Simulation summary

## a-SiO2 with an OH site density of 4.1 sites/nm², reaction O-H* + MoOF4 → O-MoOF3* + HF at a full inhibitor layer of (dimethylamino)trimethylsilane (bound by SiMe3(NMe2) + H* → SiC3H9* + C2H7N; 2.8 per nm²), surface cell area 1.45 nm²
r2SCAN+rVV10 results
remark: an unconfirmed saddle; one patch of a glass that a learned potential made; the slab has a lower form
reacting H-F distance at the transition state: 1.16 Å
reacting Mo-O distance at the transition state: 2.09 Å
reacting O-H distance at the transition state: 1.17 Å
reacting Mo-F distance at the transition state: 2.21 Å

## XeF2 on am-InGaZnO4 with a surface OH concentration of 6.9×10¹⁴ cm⁻², coverage 0.86 per nm², reacted: split into Xe (unbound), F (on Ga and Zn) and F (on Ga), 2 Xe-F bonds opened
RPBE-D3//r2SCAN+rVV10 results
remark: not checked against measurements; one small patch, and a learned potential made the glass; the surface is metastable, as it has a lower form; other products may be lower
reactive adsorption energy from the gas (negative if exothermic): -1.21 eV